B2GP-PLYP-D3(BJ)//ωB97X-D3(BJ) predicts that gaseous SH(OiPr) (name: hydrido(isopropoxo)sulfur) (remark: not checked against measurements; the ion is at best metastable) has an adiabatic ionization energy (AIE) of 8.41 eV.
r²SCAN-D4//ωB97X-D3(BJ) gives gaseous SnCl3(OtBu) (name: (tert-butoxo)trichlorotin) (remark: not checked against measurements; the ion is at best metastable) an adiabatic ionization energy (AIE) of 9.22 eV.
PBE0-D3(BJ)//ωB97X-D3(BJ) gives gaseous CH2OMe (name: methoxymethyl radical) an adiabatic ionization energy (AIE) of 7.10 eV.
B2GP-PLYP-D3(BJ)//ωB97X-D3(BJ) gives gaseous MoO2H2 (name: dihydridodioxomolybdenum) (remark: not checked against measurements) an adiabatic ionization energy (AIE) including structural rearrangement of the cation of 8.78 eV, an EA (vertical) of 1.50 eV, an adiabatic EA of 2.12 eV and a vertical detachment energy of the anion of 2.52 eV.
ωB97M-V//ωB97X-D3(BJ) gives gaseous CrOCl(NH2) (name: amidochlorooxochromium) (remark: not checked against measurements; spin-contaminated) an adiabatic ionization energy (AIE) of 9.28 eV.
ωB97M-V//ωB97X-D3(BJ) predicts that gaseous GeCl(SMe2) (name: chloro(dimethyl sulfide)germanium) (remark: not checked against measurements) has an adiabatic ionization energy (AIE) of 6.24 eV.
ωB97M-V//ωB97X-D3(BJ) gives gaseous SiH3CHSiH3 (remark: not checked against measurements) an adiabatic ionization energy (AIE) including structural rearrangement of the cation of 6.24 eV.
B2GP-PLYP-D3(BJ)//ωB97X-D3(BJ) predicts that gaseous TiF4(CO) (name: carbonyltetrafluorotitanium) (remark: not checked against measurements; DFT may falsely share the charge between the ion's pieces) has an IP_ad (cation is a complex of weakly interacting fragments) of 12.32 eV.
ωB97M-V//ωB97X-D3(BJ) gives gaseous AlCl2(SMe2) (name: dichloro(dimethyl sulfide)aluminium) (remark: not checked against measurements) an adiabatic ionization energy (AIE) of 5.89 eV.
ωB97M-V//ωB97X-D3(BJ) gives gaseous CBr2I (name: dibromoiodomethyl radical) an adiabatic ionization energy (AIE) of 7.68 eV.
r²SCAN-D4//ωB97X-D3(BJ) gives gaseous (SiH2O)3 (name: cyclotrisiloxane) an adiabatic ionization energy (AIE) of 10.07 eV.
ωB97M-V//ωB97X-D3(BJ) predicts that gaseous C6H2F3 (SMILES Fc1[c]cc(F)c(F)c1) (remark: not checked against measurements) has an adiabatic ionization energy (AIE) of 9.16 eV.